Simulation summary

* clean Si(001)-2×1, with its top layer of Ge, neutral P atom on Si's site, 2.36 nm² cell: rev-vdW-DF2//r²SCAN+rVV10 (remark: r2SCAN+rVV10 missed its lab check; may include the trapping of the dopant's carrier) E(layer 2) − E(layer 9) -0.49 eV, E(layer 3, between dimer rows) − E(layer 9) -0.10 eV, ΔE(9→3) under a dimer row, negative when favorable -0.40 eV, ΔE(9→4) between dimer rows, negative when favorable -0.12 eV, segregation energy to the 4th atomic layer from the 9th, under a dimer row (negative = energetically favored) -0.38 eV, sixth-layer segregation energy, referenced to the ninth layer, negative if favourable -0.12 eV